Calculations on La$_{4}$As$_{3}$Se [P2/c] with DFT (r2SCAN) yield a near-Fermi-level density of states (DOS, window half-width ≈ 0.4 eV) of 0.275 states/eV per atom.
Calculations on a neutral tantalum vacancy defect in Ca-Ta-Pd compound CaTaPd$_{6}$ [P4/mmm] (32-atom supercell) with DFT (r2SCAN) (remark: doubtful) yield a near-Fermi-level density of states (DOS, window half-width ≈ 0.4 eV) of 0.656 states/eV per atom.
With LDA+SOC, we obtain for a neutral In vacancy in MgRh2In [P4/mmm] (32-atom cell) a near-Fermi-level density of states (DOS, window half-width ≈ 0.4 eV) of 0.596 states/eV per atom.
With BEEF-vdW, we obtain for a neutral gallium antisite on the phosphorus site in francium gallium phosphide FrGaP [Immm] (30-atom supercell) a near-Fermi-level density of states (DOS, window half-width ≈ 0.4 eV) of 0.248 states/eV per atom.
With DFT (r2SCAN), we obtain for the Sc-Ir-Al compound Sc$_{4}$IrAl$_{3}$ [Pmmm] a near-Fermi-level density of states (DOS, window half-width ≈ 0.4 eV) of 0.379 states/eV per atom.
Calculations on the Nb-W-Mo compound NbW$_{6}$Mo [Cmmm] with vdW-DF2 yield a near-Fermi-level density of states (DOS, window half-width ≈ 0.4 eV) of 0.447 states/eV per atom.
With SCAN+rVV10, we obtain for neutral interstitial cobalt in cobalt selenide Co$_{9}$Se$_{8}$ [I4/mmm] (34-atom supercell) a near-Fermi-level density of states (DOS, window half-width ≈ 0.4 eV) of 0.516 states/eV per atom, an electron spin polarization in an energy window around E$_{F}$ of 24.21 %, a M$_{tot}$ per cell of 10.77 μB and a largest local magnetic moment (spin contribution) of 1.601 μB.
With DFT (PBEsol), we obtain for oxygen-site selenium (next to 1 Ir) in barium iridium oxide Ba$_{2}$IrO$_{4}$ [I4/mmm] (1 of 20 replaced) a near-Fermi-level density of states (DOS, window half-width ≈ 0.4 eV) of 0.478 states/eV per atom.
Calculations on V3Pd4 [Cmmm] with r2SCAN+SOC yield a near-Fermi-level density of states (DOS, window half-width ≈ 0.4 eV) of 0.869 states/eV per atom.
With DFT (PBEsol), we obtain for the Hf-Zr-Sc-Al compound Hf$_{4}$Zr$_{3}$ScAl$_{12}$ [P1] a near-Fermi-level density of states (DOS, window half-width ≈ 0.4 eV) of 0.592 states/eV per atom and a HfZrAl$_{3}$–HfScAl$_{3}$ mixing energy (C2 endmembers as reference) of 3.513 meV/atom.
With rev-vdW-DF2, we obtain for a neutral Ga vacancy (site 2 of 4) in Sr3Ga8 [P-1] (44-atom cell) a near-Fermi-level density of states (DOS, window half-width ≈ 0.4 eV) of 0.430 states/eV per atom.
Calculations on scandium-site niobium in Y-Sc-Rh-Ni compound YScRhNi [F$\bar{4}$3m] (1 of 8 replaced) with mBEEF yield a near-Fermi-level density of states (DOS, window half-width ≈ 0.4 eV) of 0.641 states/eV per atom.
Calculations on the scandium hafnium niobium nitride Sc$_{2}$Hf$_{3}$NbN$_{6}$ [C2/m] with hybrid DFT (HSE06) yield a near-Fermi-level density of states (DOS, window half-width ≈ 0.4 eV) of 0.203 states/eV per atom.
With DFT (PBEsol), we obtain for the Sr-Y-Ag-In compound SrYAgIn [I$\bar{4}$m2] a near-Fermi-level density of states (DOS, window half-width ≈ 0.4 eV) of 0.634 states/eV per atom.
With DFT (r2SCAN), we obtain for copper-site palladium in strontium copper germanide SrCuGe [P2$_{1}$3] (1 of 8 replaced) (remark: doubtful: the average over energy may be far from the value at the Fermi level itself, and can even change the other way) a near-Fermi-level density of states (DOS, window half-width ≈ 0.4 eV) of 0.460 states/eV per atom.
Calculations on the Ti-Pt-Al compound Ti$_{6}$Pt$_{7}$Al$_{16}$ [Fm$\bar{3}$m] with MS-PBEl yield a near-Fermi-level density of states (DOS, window half-width ≈ 0.4 eV) of 0.309 states/eV per atom.
With DFT (r2SCAN), we obtain for gallium-site cadmium in Rh-Ga compound Rh$_{7}$Ga [Fm$\bar{3}$m] (1 of 4 replaced) a near-Fermi-level density of states (DOS, window half-width ≈ 0.4 eV) of 1.002 states/eV per atom.
Calculations on the Zr-Pt-Al compound ZrPt$_{3}$Al$_{2}$ [P6$_{3}$/mmc] with DFT (r2SCAN) yield a near-Fermi-level density of states (DOS, window half-width ≈ 0.4 eV) of 0.365 states/eV per atom.
Calculations on selenium-site antimony in potassium scandium bismuth selenide K$_{2}$Sc$_{2}$Bi$_{2}$Se [I4/mmm] (1 of 5 replaced) with hybrid DFT (HSE06) yield a near-Fermi-level density of states (DOS, window half-width ≈ 0.4 eV) of 0.195 states/eV per atom.
With MGGAC, we obtain for the thorium telluride Th$_{7}$Te$_{12}$ [P$\bar{6}$] a near-Fermi-level density of states (DOS, window half-width ≈ 0.4 eV) of 0.342 states/eV per atom.
With hybrid DFT (HSE06), we obtain for a neutral La vacancy in La3Y5S8 [R-3m] (32-atom cell) a near-Fermi-level density of states (DOS, window half-width ≈ 0.4 eV) of 0.352 states/eV per atom.
Calculations on neutral interstitial nitrogen in In$_{6}$Al$_{2}$N$_{5}$P$_{3}$ [Cm] (32-atom supercell) with DFT (PBEsol) yield a near-Fermi-level density of states (DOS, window half-width ≈ 0.4 eV) of 0.136 states/eV per atom.
With DFT (LDA), we obtain for a neutral bismuth vacancy defect (site 1 of 2) in barium bismuth selenide Ba$_{8}$Bi$_{5}$Se [I$\bar{4}$] (28-atom supercell) a near-Fermi-level density of states (DOS, window half-width ≈ 0.4 eV) of 0.161 states/eV per atom.
With SOGGA, we obtain for silver-site cadmium in Ag-Al compound AgAl$_{6}$ [R$\bar{3}$m] (1 of 4 replaced) a near-Fermi-level density of states (DOS, window half-width ≈ 0.4 eV) of 0.350 states/eV per atom.